DFT results

PET-OMat-S+D3(BJ) (machine-learned potential) predicts that LiAgGa2S4 (I-42m) has a bulk modulus of 60 GPa.

GGA-PBEsol gives a sheet of Sn2SSe an ionization potential of 4.3 eV.

DFT-LDA predicts that cadmium telluride has a hole mass (harmonic mean over directions) of 0.123 m_e. In the lab, it shows a hole mass of 0.72 m_e.

PET-MAD-S 1.6 (machine-learned potential) predicts that SnAuCu (I4/mmm) ((110) in-plane biaxial strain of -4.5%) has an energy relative to the unstrained cell of 30.78 meV/atom and a mean in-plane stress, positive in tension of -5.699 GPa.

PBEsol+D3 predicts that Zn4MgS4Se (R3m) has a calculated smallest direct gap of 1.869 eV.

GGA-PBE gives GaInSc4N6 (C2/m) (under biaxial strain of -4.5% in the (001) plane, other dimensions fixed) (remark: doubtful) a hole mass (harmonic mean over directions) of 0.397 m_e and an energy relative to the unstrained cell of 77.11 meV/atom.

SevenNet-l3i5 (machine-learned potential) predicts that SiCO4 (Cc) has a bulk modulus of 45 GPa.

r²SCAN gives PZT 50/50 (Pmm2) (input geometry: Pmm2, No. 25) (remark: doubtful) an electron effective mass of 1.16 m_e.

GGA-PBEsol gives AlBN2 (P3m1) (-1.5% biaxial strain in the (0001) plane) a static dielectric constant of 10.

PET-OMat-S (machine-learned potential) gives NiCoFe2B2 (Fmm2) a formation energy of -0.3 eV/atom.

GGA-PBEsol predicts that cubic strontium chloride (under biaxial strain of +2% in the (001) plane, other dimensions fixed) has a mean distance to the nearest neighbour of 3.031 Å, a shortest distance from Sr to its first shell of neighbours of 3.031 Å and a longest distance from Sr to its first shell of neighbours of 3.031 Å.

r²SCAN gives In4AlSb5 (R3m) a density of 5.344 g/cm³, a mean distance to the nearest neighbour of 2.785 Å, a lattice constant a of 4.584 Å, a lattice constant c of 56.10 Å and a mean distance from the Sb site to its 4 nearest neighbours of 2.807 Å.

DFT-LDA predicts that AlGaN2 (P3m1) (+2% uniaxial strain parallel to [11-20]) has a volume of 11 Å³/atom.

GGA-PBE gives Ge2Bi2Te5 (Cm) ((100) in-plane biaxial strain of +2%) a volume of 35 Å³/atom.

r²SCAN predicts that BiAgO2 (R-3m) has a volume of 15 Å³/atom.

PET-MAD-S 1.6+D3(BJ) (machine-learned potential) predicts that InBi3S3Se3 (R3m) ((001) in-plane biaxial strain of -2%) has an energy relative to the unstrained cell of 6.359 meV/atom and a mean in-plane stress, positive in tension of -1.970 GPa.

GGA-PBEsol predicts that Ti2ZrHfO8 (Cmm2) (uniaxial [100] strain of +1%, laterally clamped) has a hole mass (harmonic mean over directions) of 2.572 m_e, an energy relative to the unstrained cell of 1.521 meV/atom and a uniaxial stress, positive in tension of 4.182 GPa.

DFT-LDA predicts that Cu2MgSr2Bi2O8 (I4/mmm) (remark: doubtful) has a density of states within about 0.4 eV of the Fermi level of 0.174 states/eV per atom.

GLLB-SC gives greenockite (cadmium sulfide) ((0001) in-plane biaxial strain of -0.75%) a calculated smallest direct gap of 2.302 eV. Measurements on unstrained CdS (hexagonal, P63mc) find a band gap of 2.42 eV.

SevenNet-0 (machine-learned potential) predicts that InSi2TaO8 (I-4m2) has a volume of 11 Å³/atom.

optB88-vdW gives NbNaO2 (P63/mmc) (remark: doubtful: it includes the strain energy of another functional's geometry) a formation energy of -2.5 eV/atom.

rev-vdW-DF2 gives Ge2As2Te5 (P-3m1) (uniaxial [11-20] strain of +1.5%, laterally clamped) a mean distance to the nearest neighbour of 2.915 Å, a shortest distance from Ge to its first shell of neighbours of 2.958 Å and a longest distance from Ge to its first shell of neighbours of 3.001 Å.

MACE-MPA-0+D3(BJ) (machine-learned potential) predicts that W3MoS2Se6 (Pm) (+1.5% uniaxial strain along [010]) has an energy relative to the unstrained cell of 2.732 meV/atom and a uniaxial stress, positive in tension of 2.858 GPa.

DFT-LDA predicts that B4PAsSb2 (Pm) has a hole mass (harmonic mean over directions) of 0.255 m_e.